Compound & Symmetry & Method & Net moment [μB per atom] \\
\hline
TaMgCsO₄ & I4̄ & DFT-r2SCAN & 0.0 \\